When ScPtZnAl in F-43m is calculated with r2SCAN, the volume is 15.9 Å³ per atom.
When pyrochlore gadolinium hafnate is calculated with r2SCAN, the total magnetic moment per atom is 0.00 μB per atom.
When C10H6O6 in C2/c, no. 15 is calculated with r2SCAN+rVV10, the ⟨V_Bader⟩(C) is 9.1 Å3, the ⟨V_Bader⟩(H) is 4.3 Å3 and the ⟨V_Bader⟩(O) is 15.7 Å3.
When KHg2InSe4 in I222, no. 23 is calculated with r2SCAN + SOC, the r2SCAN E_g w/ SOC is 1.55 eV.
We ran r2SCAN on TaNb2Ru in F-43m and found that its C11 is 395 GPa, its C12 is 140 GPa and its C44 is 74.0 GPa.
We ran r2SCAN on La2NiRh4Sn3 in P-4m2, no. 115 and found that its formation enthalpy is -0.66 eV per atom.
We ran r2SCAN on the Mössbauer hyperfine parameters of 121Sb in YCuSbO in P4/nmm, no. 129 and found that its δ_IS (Sb, rel. to InSb) is 0.70 mm/s, its antimony nuclear quadrupole coupling e²Qq is 9.05 mm/s, its principal component of the electric field gradient at the antimony site is -20.7 ×10²¹ V/m² and its Sb quadrupolar asymmetry parameter η_Q is 0.00.
When La2Rh9B6 in P6/mmm, no. 191 is calculated with r2SCAN (remark: metallic, and in good metals electrons carry most of the heat), the bulk/shear modulus ratio is 2.08, the speed of sound (longitudinal) is 6.22 km s⁻¹, the transverse acoustic velocity is 3.37 km s⁻¹, the Debye sound velocity v_D is 3.76 km s⁻¹, the Debye temp. is 466 K and the minimum lattice thermal conductivity κ_min is 1.2 W/mK.